Computed values

| crystal | symmetry | system | theory | remark | E_form [eV/atom] |
|---|---|---|---|---|---|
| In₅GaP₃Sb₃ | P3m1 | - | AM05 | - | -0.09 |
| Hf3Zr2N4 | C2/m | - | WC | doubtful: it includes the strain energy of another functional's geometry | -1.95 |
| Zn₂As₂O₇ (zinc pyroarsenate) | P-1 | - | r2SCAN | - | -1.50 |
| W2Re2S5Te3 | P3m1 | - | LDA | doubtful: it includes the strain energy of another functional's geometry | -0.48 |
| AuIn₄P₂ | C2/m | - | HSE06 | doubtful: it relaxed to a cell whose proportions differ from the given one's by over 8% | -0.06 |
| Ba₃GeO | Pm-3m | - | PBEsol | - | -1.38 |
| CrZn₃Se₄ | P-43m | FM | PBEsol | - | -0.39 |
| LaFe₂Sn | P6₃/mmc | - | PBEsol | - | -0.11 |
| Na₂BaSrB₂O₆ | C2/m | C2/m-type order, 40% pairs of dissimilar atoms | PBEsol | - | -2.59 |
| Mg₂Sn₄CN | P-3m1 | - | HSE06 | doubtful: it includes the strain energy of another functional's geometry | 0.56 |
| As2WTe3 | P-3m1 | - | r²SCAN+rVV10 | - | 0.38 |
| NaAg₃SnTe₄ | P-43m | - | r2SCAN | - | -0.18 |
| ZrPtO₄ | I4₁md | - | MACE-MPA-0 (machine-learned potential) | - | -2.01 |
| Ga₅AlP₂Sb₄ | C2 | - | OFR2 | doubtful: it includes the strain energy of another functional's geometry | -0.26 |
| VRe | Pm-3m | - | SOGGA | - | -0.36 |
| Sc₄IrCoNi₂ | R-3m | - | MACE-MPA-0 (machine-learned potential) | - | -0.61 |
| La₄InSnGe₄ | P4/m | - | r2SCAN | - | -0.88 |
| HfGe₂ (hafnium digermanide) | P6/mmm | - | PBEsol | - | -0.03 |
| Nb₄AgAlC₂ | P-6m2 | - | r2SCAN | - | -0.46 |
| PbHgSe₂ | R-3m | - | SCAN | doubtful: it includes the strain energy of another functional's geometry | -0.28 |
| Ta₄ReWMnFe | Pmm2 | - | r2SCAN | doubtful | -0.16 |
| Yb₂PdPtSb₂ | P-4m2 | - | mBEEF | - | -1.10 |
| Mg₃Zn₃S₂Se₄ | Cm | - | r2SCAN | - | -1.20 |
| Hf₄MgN₂O | P-6m2 | - | LAK | doubtful: it includes the strain energy of another functional's geometry | -1.45 |
| CuInSbSe₄ | Imma | - | PBEsol | - | -0.28 |
| Sc₄Pd₃In | R-3m | - | HSE06 | - | -0.92 |
| BaPd2Zn | Pmmn | - | PBEsol | - | -0.53 |
| KBiF6 | R-3 | - | HSE06 | - | -2.25 |
| Sn₃Se₂Te | P-3m1 | - | rev-vdW-DF2 | - | -0.41 |
| Co₂NiCu₃Sn₂ | Pm | - | SOGGA11 | doubtful: it includes the strain energy of another functional's geometry | 0.02 |
| Hf₂CBi | P6₃/mmc | - | TPSS | - | -0.71 |
| Co5Si3 | Cmmm | - | r²SCAN-L | doubtful: it includes the strain energy of another functional's geometry | -0.36 |